| Crystal | Space group | System | Theory | Result |
|---|---|---|---|---|
| Zr3S2Se4 | #12 | nanosheet, N = 2 layers | rVV10 | directionally averaged hole effective mass (harmonic mean) 0.195 m_0 |
| Ru2PtNi | #160 | (11-20) facet, film thickness 4.0 Å | SevenNet-0 (machine-learned potential) | surface energy per unit area 2.47 J/m^2 |
| TiRh3 | Pm-3m | Zr substituting for Ti, 25% Zr | r2SCAN+SOC | DOS near E_F (about ±0.4 eV) 0.854 states/eV per atom |
| MgVRu2 | #123 | (110) facet, film thickness 4.2 Å | HSE06 | theoretical bandgap 0.00 eV |